Simulation summary

Task: estimate the r2SCAN ΔSCF result for an O atom (neighbours In at 2.07 Å (which has 5 O), In at 2.12 Å (6 O), In at 2.20 Å (5 O); 2.66 Å from the defect) at interstitial H (charge -1; as H on metal; nearest metals In at 1.8 Å, In at 2.0 Å, In at 2.9 Å, In at 3.1 Å and In at 3.1 Å) in non-crystalline In2O3 (remark: not checked against measurements; a learned potential made the glass; usually not the lowest form at this charge; includes a lasting rearrangement of the glass; without the cell's charged background, about 0.2 eV higher per unit of positive charge).
Answer: oxygen 1s core-level binding energy minus its mean value in the film without defects -0.34 eV

Task: estimate the rev-vdW-DF2 result for the band of the Mo-F stretch of F bonded to Al and Mo (the 2nd highest in wavenumber of 3 such; one mode per cell) at the reacting site after the step MoF6 → MoF5* + F* on pristine Al(111) (simulation cell of 1.1 nm²) (remark: such values missed their lab check in r2SCAN+rVV10; the product may have lower forms).
Answer: ω_harm 352 cm⁻¹

Q: What does RPBE//rev-vdW-DF2 give for the CH3C(CH)NH2* → CH2C(CH)NH2* + H* step on the (101) face of Al/Cu-terminated θ-CuAl2?
A: The Ea from the adsorbed reactant is 1.26 eV.

Q: What does rev-vdW-DF2 give for the reaction Rh(EtCp)(cod)* → Rh(EtCp)* + cod* on Rh(211) precovered with 1.1 (EtCp) per nm² (1.78 nm² cell, cod: 1,5-cyclooctadiene) (remark: DFT didn't follow the whole path)?
A: The rhodium-carbon distance in the activated complex (bond being broken) is 2.21 Å, the magnitude of the imaginary frequency at the transition state in the rigid-slab approximation is 47 cm⁻¹, the transition-state net Bader charge of the adsorbate is -0.35 e and the ZPE correction to Ea,fwd is -0.10 eV.

Task: estimate the harmonic transition-state theory on optB88-vdW//rev-vdW-DF2 result for the reaction RuCp2* → Ru(cyclo[CCHCHCHCH])(Cp)* + H* on Al-terminated RuAl(100) precovered with 2.5 (Cp) per nm² (1.61 nm² cell) (remark: the same calculation in rev-vdW-DF2 missed its lab check on clean surfaces' barriers; the saddle has no imaginary mode on a rigid slab; the barrier may be too low, as DFT didn't follow the whole path; DFT didn't follow the whole path; may be too fast, as any rise to the separated fragments isn't counted).
Answer: log10 of the forward rate coefficient in s⁻¹ at 200 °C -2.8, log10 of the forward rate coefficient in s⁻¹ at 300 °C -0.3, log10 of the forward rate coefficient in s⁻¹ at 400 °C 1.4 and log10 of the reactive uptake coefficient at 300 °C, excluding site blocking by the layer -9.8

Q: What does LDA give for Mg/Ge co-doped rocksalt GaN with 8.33% Mg and 8.33% Ge on the cation sites (fully relaxed, single Ga40Mg4Ge4N48 SQS) (remark: the same calculation in r2SCAN+rVV10 missed its lab check)?
A: The energy referenced to the wurtzite polymorph is 733.8 meV per formula unit.

Q: What does LC-ωPBE-D3(BJ)/SMD//B3LYP-D4 give for the SiH(GeH3)2-H cluster modelling SiGe, with its Si-H bond oxidized by CH3C(O)OOH + HF in aqueous solution (microsolvated by 3 additional waters, 1 M etchant with its components preassociated, oxidation in a single step) (remark: this method missed its lab check)?
A: The G_rel of the reactant complex (RC) at 25 °C, with the infinitely separated reactants set to zero is 21.7 kJ/mol, the activation free energy ΔG‡ with respect to the isolated reactants for Si–H/O–O cleavage and Si–O/H–O formation with 4 H transferred at 25 °C is 158.1 kJ/mol and the Gibbs energy ΔG of the post-reactive complex relative to the reactants at infinite separation (25 °C) is -398.0 kJ/mol.

Task: estimate the DD-r2SCAN + one-dimensional multiphonon theory with HSE06 coupling result for a Co dopant on a Hf site in hafnium(IV) silicate (space group #141) (total magnetic moment 6 μB for q = +1 and 5 μB for q = 0) (remark: the same atoms are lower as another defect; the spin is unsure; a real capture probably passes through an excited state; from an extrapolated curve; near or past the s-wave limit, so it only shows fast capture; such values missed their lab check badly, and real capture can be far faster).
Answer: hole trapping cross-section at 300 K, direct multiphonon mechanism, trap charge 0 before capture 8.4e-14 cm²

Task: estimate the r2SCAN result for Ir_i in amorphous ZrSiO4 (charge state 0, ground-state site in each structural model, averaged over models) (remark: this method missed its lab check; a learned potential made the glass).
Answer: first-neighbour distance of the Ir atom 1.99 Å

Q: What does G0W0@ωB97X-D3(BJ)//ωB97X-D3(BJ) give for gaseous CHFClI (name: chlorofluoroiodomethane)?
A: The BE of occupied level 7 (levels counted from the highest, degeneracies grouped) is 17.6 eV and the BE of occupied level 8 (levels counted from the highest, degeneracies grouped) is 18.8 eV.

Task: estimate the LAK ΔSCF on r2SCAN geometries result for an In atom (neighbours O at 2.13, 2.14, 2.17, 2.18, 2.19 and 2.23 Å; nearest metal Zn at 2.87 Å) in amorphous indium zinc oxide with an atomic In:Zn ratio of 1:5 (undefected host, quenched structure no. 3) (remark: not checked against measurements; a learned potential made the glass).
Answer: indium 3d core-level binding energy minus its mean value in the film without defects -0.52 eV

Q: What does harmonic transition-state theory on optB88-vdW//rev-vdW-DF2 give for N2H4* → NH2NH* + H*, Ir(111), 2.5 Me-amd nm⁻² precoverage (1.61 nm² cell, Me-amd: N,N'-dimethylacetamidinate) (remark: the same calculation in rev-vdW-DF2 missed its lab check on clean surfaces' barriers; any barrier to entering the layer is left out)?
A: The log10 of the reactive uptake coefficient at 300 °C, excluding site blocking by the layer is -0.1.

Task: estimate the HSE06 result for a Si dopant on an Al site neighboring a Hf dopant on an Al site in theta-aluminum(III) oxide (lowest formation energy configuration for each q) (remark: not checked against measurements).
Answer: P_min (q = 0), lowest principal value of the elastic dipole tensor Pij (P > 0 for expansion) 9.1 eV, P2 (q = 0), elastic dipole tensor eigenvalue with P1 ≤ P2 ≤ P3 (positive for expansion) 16.1 eV and largest principal value of the elastic dipole tensor in charge state 0 (positive for lattice expansion) 29.9 eV

Q: What does ωB97X-D3(BJ) give for the gas-phase protolysis SiH(N(CH3)2)3 + HBr → SiHBr(N(CH3)2)2 + HN(CH3)2?
A: The reacting Si-N bond length in reactant 1 is 1.72 Å, the MBO(Si–N) for the reacting bond in the first reactant is 1.14, the Hirshfeld charge of Si in the first reactant is 0.41 e, the length of the reacting H–Br bond in the second reactant is 1.42 Å and the MBO of the reacting H–Br bond in reactant 2 is 0.99.

Task: estimate the r2SCAN result for an O atom (bonded to 4 In; 2.92 Å from the defect) at an O vacancy with one H 2.5 Å away (charge -1; as H on metal; the missing O was bonded to 4 In; the metals nearest to the vacant site are In at 1.9 Å, In at 2.0 Å, In at 2.0 Å, In at 2.4 Å and In at 3.7 Å) in amorphous In-Ga-Zn oxide (In:Ga:Zn = 4:1:1) (remark: such values missed their lab check; a learned potential made the glass; the structure isn't a minimum in HSE06; it may ionize in a larger cell; metals trap two of the electrons, and in HSE06 such forms are almost never as stable as charge +1; includes a lasting rearrangement of the glass).
Answer: C_Q(¹⁷O) 2.45 MHz and EFG asymmetry parameter η 0.52

Q: What does r2SCAN on HSE06 geometries give for a Hf dopant on a Ge site neighboring an Al dopant on a Ge site in alpha-quartz germanium(IV) oxide (charge 0, spin 1/2, about C1 symmetry, nucleus: O with 1 Ge at 1.74 Å and 1 Al at 1.75 Å, 2.46 Å from the atom with the most spin) (remark: HSE06, which gave the structure, may spread the hole too far)?
A: The net spin within the atom's Voronoi cell is 0.286 electrons.

Task: estimate the rev-vdW-DF2 result for an ordered monolayer of the phosphonic acid C12H27O3P (R-PO(OH)2 → RPO3H* + H*, R = dodecyl, H* on a surface anion) on bare AlN(10-10) (2.59 molecules per nm², 2 per cell) (remark: not checked against measurements; protons moved, so the layer isn't quite the equation's product).
Answer: SAM formation energy per molecule vs the unfunctionalized surface and gas-phase precursor (negative if exothermic) -7.29 eV and reaction energy per unit area relative to the uncoated surface and gas-phase molecules (negative = favorable) -18.9 eV/nm²

Task: estimate the DD-r2SCAN result for a Se monovacancy in 2H-tungsten(IV) selenide (total magnetic moment 0 μB for q = 0 and 1 μB for q = -1) (remark: such barriers missed their lab check, and real ones can be far lower).
Answer: Marcus-theory energy barrier to electron capture, initial charge 0 0.10 eV and non-radiative hole-capture barrier by Marcus theory, starting from charge state -1 2.26 eV

Task: estimate the r2SCAN result for an O atom (bonded to 1 In, 1 Ga and 2 Zn; 2.85 Å from the defect) at an O vacancy with one H 3.5 Å away (charge -1; as H on metal; the missing O was bonded to 2 In and 1 Zn; the metals nearest to the vacant site are In at 1.6 Å, Zn at 1.7 Å, Zn at 1.8 Å, In at 3.6 Å and Zn at 4.0 Å) in amorphous indium gallium zinc oxide with an atomic ratio of In:Ga:Zn = 2:1:2 (remark: such values missed their lab check; a learned potential made the glass; metals trap two of the electrons, and in HSE06 such forms are almost never as stable as charge +1).
Answer: C_Q(¹⁷O) 1.70 MHz and EFG asymmetry parameter η 0.64

Q: What does r2SCAN give for a Br dopant on an O site in IGZO (space group #160) (ordered arrangement assumed, charge q = +1, O-site local environment: 1 × Ga, 3 × Zn)?
A: The off-center displacement of Br is 0.34 Å.

Task: estimate the r2SCAN result for Sn_i in amorphous Ta39Al14N47 (seeded in the largest open-volume sites and relaxed, site-averaged) (remark: a learned potential made the glass).
Answer: Bader charge of Sn at its equilibrium site -0.44 e, V_Bader(Sn) at the energy minimum 24.3 Å^3, magnetic moment of Sn at rest 0 μ_B and d_min(Sn–X) at rest, X = any neighbouring atom 2.44 Å

Q: What does HSE06 give for O in an interstitial position neighboring substitutional N in diamond-cubic germanium (space group #227) (total magnetic moment 0 μB for q = +1 and 1 μB for q = 0) (remark: such values missed their lab check)?
A: The relaxation energy in charge state +1, from the equilibrium geometry of charge state 0 is 0.43 eV, the Huang–Rhys S of the final charge state +1 after a vertical transition at the geometry of charge state 0 is 21, the effective vibrational energy ħΩ of the charge +1 state along the +1/0 configuration coordinate is 20 meV, the relaxation energy in charge state 0, from the equilibrium geometry of charge state +1 is 0.18 eV, the Huang–Rhys S of the final charge state 0 after a vertical transition at the geometry of charge state +1 is 16 and the effective vibrational energy ħΩ of the charge 0 state along the +1/0 configuration coordinate is 11 meV.

Task: estimate the HSE06 on r2SCAN geometries result for a Ga atom (bonded to 5 O; 3.34 Å from the defect) at interstitial H (charge -1; as H on metal; nearest metals Ga at 1.7 Å, In at 2.2 Å, Ga at 2.8 Å, Zn at 2.9 Å and In at 3.0 Å) in amorphous indium gallium zinc oxide with an atomic ratio of In:Ga:Zn = 2:3:1 (remark: such values missed their lab check; a learned potential made the glass; usually not the lowest form at this charge; includes a lasting rearrangement of the glass).
Answer: ⁷¹Ga quadrupole coupling constant (C_Q) 20.4 MHz

Task: estimate the transition-state theory on r2SCAN+rVV10 result for the reaction N2H4 → NH2* + NH2* (dissociative adsorption) on bare Nb(110) (1.23 nm² cell) (remark: this method missed its lab check on barriers).
Answer: log₁₀ of the first-order rate constant for reaction from the adsorbed state, in s⁻¹, at 100 °C 10.7, log₁₀ of the first-order rate constant for reaction from the adsorbed state, in s⁻¹, at 200 °C 11.2, log₁₀ of the first-order rate constant for reaction from the adsorbed state, in s⁻¹, at 300 °C 11.5 and log₁₀ of the first-order rate constant for reaction from the adsorbed state, in s⁻¹, at 400 °C 11.7